DFT results

La5PSe4 (space group I4/mmm, tetragonal) / r2SCAN+rVV10 / real part of the dielectric function at 633 nm 1.0 / imaginary dielectric function ε2(633 nm) 2.6
Ba3Zn2Sn7 (space group Cmmm) / DFT (r2SCAN) / real part of the dielectric function at 633 nm -6.6 / imaginary dielectric function ε2(633 nm) 19